{"formula": "monoclinic HfO₂", "case": "rhodium in an interstitial position, total magnetic moment 0 μB for q = +3 and 1 μB for q = +2", "xc": "HISS + one-dimensional multiphonon theory with HSE06 coupling", "remark": "a lower electronic state was found; an unsure charge correction; the host also self-traps holes; the repulsion is overstated; depends on where the coupling is taken; such values missed their lab check badly, and real capture can be far faster", "direct multiphonon hole capture cross-section at 300 K, charge state +2 [cm²]": 6e-22}